Computed values

Formula & Symmetry & System & Method & Remark & Result \\
\hline
dissociation of adsorbed SiH$_3$N(CH$_3$)$_2$ into adsorbed SiH$_2$N(CH$_3$)$_2$ and H on Br-covered, Si-terminated tetragonal WSi$_2$(112) (6.4 Br nm⁻²) & - & slab area 1.24 × 10⁻¹⁴ cm² per cell & harmonic transition-state theory on optB88-vdW//rev-vdW-DF2 & the same calculation in rev-vdW-DF2 missed its lab check on clean surfaces' barriers; the layer has a lower arrangement that the search missed; the surface itself rearranges; the layer rearranges into a higher form than its reference, and a lower one may exist; DFT didn't follow the whole path; may be too fast, as any rise to the separated fragments isn't counted & log10 of the reactive sticking coefficient at 300 °C, neglecting site blocking by the layer -12.4 \\
non-crystalline Ga$_2$O$_3$ & - & reaction Ga-O + NH3 → Ga-NH2 + H-O of one molecule with one Ga-O bond, one site selected for a low-lying transition state and product, d(Ga–O) = 1.79 Å, ∠Ga–O–Ga = 103°, attacked Ga with 4 O neighbors, leaving O with 2 Ga & PBE0-D3(BJ) on r2SCAN+rVV10 geometries & a learned potential made the glass; the attacked bond doesn't fully break & theoretical E$_g$ (Γ point, TS) 4.04 eV; theoretical E$_g$(Γ) of the product cell 4.35 eV \\
monoclinic hafnium oxide & P2$_1$/c & complex of substitutional Sc on the Hf site and substitutional C on the O site (Sc$_{Hf}$–C$_{O}$), charge +2, spin 1/2, on the O site with 3 Hf at a mean 2.08 Å, about C1 symmetry, nucleus: Hf with 6 O at 2.07 to 2.20 Å and 1 C at 2.29 Å, 2.29 Å from the atom with the most spin & HSE06 & the isotropic part lacks core polarization & isotropic component of the ¹⁷⁷Hf hyperfine tensor 37.8 MHz; ¹⁷⁷Hf dipolar HFC A$_{dip}$ (A∥ = A$_{iso}$ + 2A_dip) 11.9 MHz \\
V2AlC & P63/mmc & Nb migration by the vacancy mechanism, on Al's site, paired with a vacancy of Al & PBEsol on r2SCAN geometries & not checked against measurements & solute–vacancy binding energy (positive = attractive) -0.01 eV \\
a 2-atom Re cluster on Si(111), with one CH3 on each top Si atom & - & - & r2SCAN+rVV10 & this method missed its lab check; reactions weren't searched for, so a lower one may exist & energy of the surface-bond-breaking configuration relative to the lowest-energy intact configuration -2.93 eV \\
amorphous In-Ga mixed oxide with a molar In-to-Ga ratio of 1:5 & - & Ga atom (with a share of the trapped electrons; neighbours O at 1.91, 1.92 and 1.95 Å; nearest metal In at 2.66 Å; 1.57 Å from the defect) at an O vacancy holding one H (charge -1; as H on metal; the missing O was bonded to 1 In and 2 Ga; nearest metals Ga at 1.6 Å, In at 1.7 Å, Ga at 2.2 Å, Ga at 3.3 Å and In at 3.4 Å) & r²SCAN & not checked against measurements; a learned potential made the glass; metals trap two of the electrons, and in HSE06 such forms are almost never as stable as charge +1; includes a lasting rearrangement of the glass; without the cell's charged background, about 0.2 eV higher per unit of positive charge; with the core hole its sign may differ & initial-state contribution to the Ga 1s binding energy shift from the average over Ga atoms in the defect-free film 0.03 eV; ΔE$_B$(Ga 1s, initial state) with respect to the same site in the defect-free cell -0.03 eV \\
reaction Pt(CH3)3Cp(g) + 8 (CH3)2NNH2(g) → Pt(s) + 8 CH3NCH2(g) + 8 HCN(g) + 15 H2(g) & - & - & RPBE//rev-vdW-DF2 & this method missed its lab check, putting depositions too far uphill & electronic energy of reaction 10.77 eV; ΔG$_{rxn}$ (200 °C, each gas at 1 bar) -8.21 eV; ΔG$_{rxn}$ (300 °C, each gas at 1 bar) -11.30 eV; ΔG$_{rxn}$ (400 °C, each gas at 1 bar) -14.44 eV \\
Si$_3$Ge in the P-4m2 structure with 0.521% substitution of Si by Al (1.9×10²⁰ cm⁻³) & - & ordered-alloy crystal, periodically repeated neutral dopant, C2v site next to 2 Si and 2 Ge, fixed undoped r2SCAN cell, no spin–orbit coupling & r²SCAN & not checked against measurements; another form is close in energy, and other methods may prefer it & E$_c$(0.33 of Γ→Z) − E$_{CBM}$ in the undoped host 0.189 eV; change on doping in the energy of the conduction valley at 0.33 of the way from Γ to Z relative to the band edge 0.002 eV \\
amorphous In-Ga-Zn oxide (In:Ga:Zn = 5:1:3) & - & O atom (bonded to 3 In and 1 Zn; to 4 In without the defect; 2.41 Å from the defect) at an O vacancy (charge +2; the missing O was bonded to 3 In and 1 Zn; nearest metals Zn at 2.2 Å, In at 2.4 Å, In at 2.5 Å, In at 2.6 Å and In at 3.0 Å) & LAK on r2SCAN geometries & such values missed their lab check; a learned potential made the glass & C_Q(¹⁷O) -1.62 MHz \\
free pair of neutral lutetium and rhenium atoms & - & zero of energy at infinitely separated atoms, lowest electronic state obtained & scalar-relativistic r2SCAN & not checked against measurements; lacks spin-orbit coupling, which matters here & interaction potential at an internuclear distance of 1.8 Å 1.983 eV; interaction potential at an internuclear distance of 2 Å -1.005 eV; interaction potential at an internuclear distance of 2.2 Å -2.120 eV \\
cubic lanthanum oxide & - & substitutional Nb on the La site (Nb$_{La}$), 24d Wyckoff site with 6 oxygen neighbors, average site–O distance 2.45 Å & HSE06 & less sure for a partly filled d or f shell; r2SCAN misplaces the host's 4f levels; a charge may not be stable; the host's gap may be too narrow & (+2/+1) double donor level above the valence band 3.95 eV; (+2/+1) double donor level below the conduction band 0.99 eV; (+1/0) donor level above the valence band 4.06 eV; (+1/0) donor level below the conduction band 0.89 eV; (-1/-2) double acceptor level above the valence band 4.85 eV; (-1/-2) double acceptor level below the conduction band 0.10 eV \\
(110) surface of molybdenum with a 2×1 superstructure of oxygen in threefold hollows at half-monolayer coverage & - & surface O atom (bonded to 3 Mo, and to Hf of the adsorbate; 0.1 Å above the adsorbate-free surface's top heavy atom; one of 2 alike) beside intact adsorbed Hf(NEtMe)4, surface coverage 0.55 nm⁻² & RPBE ΔSCF on r2SCAN+rVV10 geometries & its lab check passed, but had no case like this; at best metastable, as a reacted form is lower & O 1s core-level binding energy relative to E$_F$ (calibrated against one experimental peak) 530.59 eV \\
conversion of H$_2$O$_2$ and GeF$_2$(OH)(OSiH$_3$) to GeF$_2$(OH)(OOH) and SiH$_3$(OH) in an aqueous medium & - & undissociated species, c = 1 mol/L, pure H2O as implicit solvent only & PBE0-D3(BJ)/SMD//B3LYP-D4 & checked against only a few measurements & ΔG$_{rxn}$ at 25 °C 26.1 kJ/mol \\
acetylacetone (enol) adsorbed on β-Si3N4(0001) with 6.0 Si-H and 6.0 NH per nm² & - & coverage 0.67 per nm², intact & r2SCAN+rVV10 & not checked against measurements & adsorbate binding energy E$_b$ (more negative = stronger binding) -0.57 eV \\
D022 Al3Ti(112) / 7 atomic planes of N-terminated rock-salt TiN(111) / D022 Al3Ti(112) junction & - & written from the bottom layer up, lattice-matched with 3:10:3 surface cells, strains up to 2.9%, close-packed rows misoriented by 28° at the lower interface and 28° at the upper, upper lead in the same crystal orientation as the lower & PBEsol & the same calculation in r2SCAN missed its lab check; an idealized interface; a lower structure may exist & W$_{ad}$ between TiN and the overlying Al$_3$Ti 4.01 J/m² \\
TiN(111) with NH adsorbed at 100% of the lattice positions that the next N atoms would occupy & - & surface Ti atom (bonded to 3 N, and to 2 O of the adsorbate; 0.8 Å above the adsorbate-free surface's top heavy atom) beside intact adsorbed O2, surface coverage 1.08 nm⁻² & PBEsol ΔSCF on r2SCAN+rVV10 geometries & its lab check passed, but had no case like this; an idealized termination; a bond of the surface opens & Ti 2p3/2 binding energy shift relative to the substrate peak 0.67 eV \\